- K3PaSn2S6 [C2/m], In on Sn's site: r²SCAN+rVV10 with HSE06 band edges (+1/0) thermodynamic transition level above the valence band edge 0.99 eV, (+1/0) thermodynamic transition level below the conduction band edge 1.06 eV, (0/-1) thermodynamic transition level above the valence band edge 1.01 eV, (0/-1) thermodynamic transition level below the conduction band edge 1.05 eV
- Be2SnGeAs4 [I-4], Fe on Sn's site: r²SCAN with HSE06 band edges (remark: further charges may be stable) (-1/-2) thermodynamic transition level above the valence band edge 1.02 eV, (-1/-2) thermodynamic transition level below the conduction band edge 0.28 eV
- Mg2PN3 [Cmc21], Si on N's site, site 8b at 0.14 0.2 0.55: HSE (0/-1) thermodynamic transition level above the valence band edge 2.45 eV, (0/-1) thermodynamic transition level below the conduction band edge 2.62 eV
- CdZn3Se4 [P-43m], Li on Cd's site: DD-RSH-CAM (remark: further charges may be stable) (+1/-1) thermodynamic transition level above the valence band edge 0.39 eV, (+1/-1) thermodynamic transition level below the conduction band edge 2.31 eV
- Ca$_{9}$CdO$_{10}$ [C2/m, no. 12], $\mathrm{V_{O}}$ center, 8j site at (0.25, 0.1, 0.25): HSE (remark: further charges may be stable) (+2/+1) thermodynamic transition level above the valence band edge 2.27 eV, (+2/+1) thermodynamic transition level below the conduction band edge 2.82 eV, (+1/0) thermodynamic transition level above the valence band edge 2.94 eV, (+1/0) thermodynamic transition level below the conduction band edge 2.15 eV
- AgCu$_{3}$O$_{2}$ [R-3m, no. 166], $\mathrm{V_{Ag}}$ center: r²SCAN with HSE06 band edges (0/-1) thermodynamic transition level above the valence band edge 0.12 eV, (0/-1) thermodynamic transition level below the conduction band edge 1.83 eV
- Cu$_{2}$S$_{4}$SiZn [Pc, no. 7], $\mathrm{Si_{Zn}}$ center: HSE (remark: further charges may be stable) (+2/0) thermodynamic transition level above the valence band edge 1.24 eV, (+2/0) thermodynamic transition level below the conduction band edge 1.81 eV, (0/-2) thermodynamic transition level above the valence band edge 2.57 eV, (0/-2) thermodynamic transition level below the conduction band edge 0.49 eV, (-2/-3) thermodynamic transition level above the valence band edge 2.80 eV, (-2/-3) thermodynamic transition level below the conduction band edge 0.25 eV
- MgO, $\mathrm{N_{O}}$ center: r²SCAN (+3/+1) thermodynamic transition level above the valence band edge -0.79 eV, (+1/0) thermodynamic transition level above the valence band edge 0.42 eV, (0/-1) thermodynamic transition level above the valence band edge 1.77 eV
- BaSnF6 [R-3], Nd on Ba's site: HSE (remark: 4f levels left out) (+1/-1) thermodynamic transition level above the valence band edge 6.28 eV, (+1/-1) thermodynamic transition level below the conduction band edge 1.57 eV
- Ta2Sb2S7 [Imm2], Br on S's site, site 4d at 0 0.39 0.58: DD-RSH-CAM (remark: further charges may be stable) (+1/0) thermodynamic transition level above the valence band edge 0.65 eV, (+1/0) thermodynamic transition level below the conduction band edge 0.01 eV
- quartz-type GeO$_{2}$, $\mathrm{V_{Ge}}$–$\mathrm{Hf_{Ge}}$ pair: HSE (0/-1) thermodynamic transition level above the valence band edge 3.01 eV, (0/-1) thermodynamic transition level below the conduction band edge 2.46 eV
- Hf$_{2}$O$_{5}$Se$_{2}$Y$_{2}$ [I4/mmm, no. 139], $\mathrm{V_{O}}$ center, 8g site at (0, 0.5, 0.1): r²SCAN with HSE06 band edges (remark: further charges may be stable) (+2/+1) thermodynamic transition level above the valence band edge 0.80 eV, (+2/+1) thermodynamic transition level below the conduction band edge 2.30 eV, (+1/0) thermodynamic transition level above the valence band edge 1.38 eV, (+1/0) thermodynamic transition level below the conduction band edge 1.72 eV